Simulation summary

Crystal  Symmetry  Case  Functional  Remark  Result
rhombohedral Sc3Rh4Zn  R-3m  -  HSE06  doubtful: the k-mesh, or the interpolation on it, may be too coarse  density of states within about 0.4 eV of the Fermi level 0.245 states/eV per atom
AgAu3Cu2Sn2  Pm  neutral Ag vacancy, 32-atom cell  r2SCAN  -  density of states within about 0.4 eV of the Fermi level 0.329 states/eV per atom
V13Mo3  Amm2  neutral V vacancy (site 3 of 7), 32-atom cell  WC  -  density of states within about 0.4 eV of the Fermi level 1.316 states/eV per atom
trigonal Mg3Y3AuCu2  P31m  -  LDA  -  density of states within about 0.4 eV of the Fermi level 0.866 states/eV per atom
Mn2AlSi  P4/mmm  -  r2SCAN  -  density of states within about 0.4 eV of the Fermi level 0.720 states/eV per atom; spin polarisation near the Fermi level -78.23 %; largest spin moment on one atom 1.441 μB
tetragonal Ti3MnFe2  P4/mmm  -  PBEsol  -  density of states within about 0.4 eV of the Fermi level 0.635 states/eV per atom; spin polarisation near the Fermi level -16.15 %; shear modulus (Hill average) 88.61 GPa; Young's modulus (Hill average) 232.0 GPa; elastic constant C11 378.0 GPa; elastic constant C12 120.7 GPa
K2NiF4-type Sr2RuO4  -  yttrium-on-ruthenium substitution, 1-in-5 replacement  PBEsol  -  density of states within about 0.4 eV of the Fermi level 0.415 states/eV per atom
tetragonal Ba2Pd4GaSb3  P-4m2  -  AM05  -  density of states within about 0.4 eV of the Fermi level 0.552 states/eV per atom
cubic AuCu4Sn  F-43m  neutral gold vacancy defect, 24-site supercell  optB88-vdW  -  density of states within about 0.4 eV of the Fermi level 0.380 states/eV per atom
cubic Ir7In  Fm-3m  neutral iridium vacancy defect (next to 2 In and 10 Ir), 32-site supercell  LAK  -  density of states within about 0.4 eV of the Fermi level 0.733 states/eV per atom
trigonal LaNi3GaB  P-31m  neutral boron antisite on the nickel site, 36-site supercell  HSE12s  -  density of states within about 0.4 eV of the Fermi level 0.471 states/eV per atom
tetragonal Y2IrIn  P4/mmm  -  HSE06  -  density of states within about 0.4 eV of the Fermi level 0.457 states/eV per atom
monoclinic PtPd3P  C2/m  iridium-on-platinum substitution, 1-in-6 replacement  r2SCAN  -  density of states within about 0.4 eV of the Fermi level 0.473 states/eV per atom
tetragonal ordered PtNi2Al2.75Ga0.25  I4/mmm  -  MS-PBEl  -  density of states within about 0.4 eV of the Fermi level 0.397 states/eV per atom
cubic Au12Ge  Im-3  -  MS-B86bl  doubtful  density of states within about 0.4 eV of the Fermi level 0.364 states/eV per atom
cubic HfFe4Al  F-43m  vanadium-on-hafnium substitution, 1-in-4 replacement  AM05  doubtful  density of states within about 0.4 eV of the Fermi level 0.841 states/eV per atom; spin polarisation near the Fermi level -2.92 %; net spin moment of the cell 24.83 μB; largest spin moment on one atom 1.758 μB